Computed values

Formula & Space group & Functional & Atomic volume [Å³/atom] \\
\hline
Cl7K8Ni2Se2 & No. 139 & r2SCAN meta-GGA & 25.1 \\